Simulation summary

DFT (PBEsol) gives CdNb2O6 (space group Pbcn) a hole mass (harmonic mean over directions) of 1.871 m_e.
DFT (PBEsol) predicts that Ta2O5 (space group Pbam, orthorhombic) (uniaxial [100] strain of +2%, laterally clamped) (remark: doubtful) has a hole mass (harmonic mean over directions) of 4.978 m_e.
rev-vdW-DF2 gives PbF4 (space group C2/c, monoclinic) (remark: doubtful) a hole mass (harmonic mean over directions) of 1.063 m_e.
rVV10 gives C2H10N2S5 (space group P21212, orthorhombic) a hole mass (harmonic mean over directions) of 3.216 m_e.
r2SCAN+rVV10 predicts that CS14 (space group R-3m, rhombohedral) has a hole mass (harmonic mean over directions) of 2.967 m_e.
HSE06+D3 gives C7H6ClN3O4S2 (space group P1, triclinic) ((001) plane strained biaxially by +0.5%) (remark: doubtful) a hole mass (harmonic mean over directions) of 5.542 m_e.
DFT-LDA predicts that ZrTiO4 (space group P-421m, tetragonal) (uniaxial [001] strain of +2%, laterally clamped) has a hole mass (harmonic mean over directions) of 2.136 m_e.
r2SCAN meta-GGA predicts that In2ScAl2N5 (space group I-4m2, tetragonal) has a hole mass (harmonic mean over directions) of 0.892 m_e.
r2SCAN meta-GGA predicts that Li3VO4 (space group P2/c) (-3% uniaxial strain along [010]) has a hole mass (harmonic mean over directions) of 1.505 m_e, an energy relative to the unstrained cell of 4.918 meV/atom and a uniaxial stress, positive in tension of -6.085 GPa.
DFT-LDA predicts that Hf3ZrO8 (space group I-42m) (remark: doubtful) has a hole mass (harmonic mean over directions) of 1.594 m_e.
DFT (PBEsol) predicts that Cs2InSb (space group P21/m) (-1% uniaxial strain along [010]) (remark: doubtful: the gap is so narrow that the bands may be inverted) has a hole mass (harmonic mean over directions) of 0.853 m_e.
PBEsol+D3 gives MgCd2HgTe4 (space group P3m1, trigonal) a hole mass (harmonic mean over directions) of 0.171 m_e.
r2SCAN meta-GGA gives Si2CN4 (space group Aea2, orthorhombic) (+1% uniaxial strain parallel to [010]) (remark: doubtful) a hole mass (harmonic mean over directions) of 2.297 m_e.
r2SCAN meta-GGA gives SrGeTe2 (space group P4/mmm, tetragonal) (remark: doubtful) a hole mass (harmonic mean over directions) of 0.150 m_e.
AK13 gives C6H9N3S2 (space group P21, monoclinic) (remark: doubtful) a hole mass (harmonic mean over directions) of 5.696 m_e.
GLLB-SC gives Cd3Zn3S2Se4 (space group Pm) a hole mass (harmonic mean over directions) of 0.339 m_e.
vdW-DF-cx gives Ca2BiTaO6 (space group Fm-3m, cubic) a hole mass (harmonic mean over directions) of 0.346 m_e.
r2SCAN meta-GGA gives Zn3Pb5Se4Te4 (space group Cm, monoclinic) a hole mass (harmonic mean over directions) of 0.540 m_e and a median energy of the optical transitions of 3.692 eV.
TM gives Al6Te2Se3S (space group P3m1, trigonal) a hole mass (harmonic mean over directions) of 0.341 m_e.
MGGAC predicts that cubic double perovskite Ba2BiTaO6 has a hole mass (harmonic mean over directions) of 0.363 m_e.
DFT (PBEsol) predicts that HfSnO4 (space group Pnc2, orthorhombic) (remark: doubtful) has a hole mass (harmonic mean over directions) of 2.366 m_e.
revTPSS gives AlScGe2O7 (space group C2, monoclinic) a hole mass (harmonic mean over directions) of 3.378 m_e.
r2SCAN meta-GGA predicts that CsK2AsO4 (space group I-42m) (+1% uniaxial strain along [110], other dimensions held) (remark: doubtful) has a hole mass (harmonic mean over directions) of 3.743 m_e.
r2SCAN meta-GGA gives Cs2Na2HfS4 (space group C222, orthorhombic) a hole mass (harmonic mean over directions) of 1.832 m_e.